Within r2SCAN-L, HfCuGa in P-6m2 is found to have a volume of 16.1 Å³/atom.